Calculations on Fe6GeSi [P4/mmm] (biaxial ε∥ = +2%, (001) plane) with PW91 yield a net magnetization of 1.6 Bohr magnetons per atom.